Computed values

FeSeO₄·H₂O (space group C2/c) / r²SCAN+U / electrons per atom (filled shells, Fe 3d): 6.2 / band centre from the valence band top (filled shells, Fe 3d): -3.12 eV / electrons per atom (filled shells, H 1s): 0.3 / band centre from the valence band top (filled shells, H 1s): -8.83 eV / electrons per atom (filled shells, Se 4p): 1.4 / band centre from the valence band top (filled shells, Se 4p): -7.21 eV
Nb5VMn4 (space group P4/mmm) / r2SCAN meta-GGA / log moment slope with log volume: 7.73 / hydrostatic bulk modulus: 212 GPa
ZnNiSr (space group P6̄m2) / r2SCAN meta-GGA / shear modulus: 23.0 GPa / Young's modulus: 60.3 GPa / Poisson ratio: 0.31 / density: 5.27 g/cm³ / hydrostatic bulk modulus: 51.8 GPa / universal anisotropy index: 0.23
Sn₄AlSe₆ (space group P1), Mössbauer hyperfine parameters of 119Sn / r²SCAN+rVV10 / mean isomer shift against CaSnO3 or SnO2: 3.25 mm/s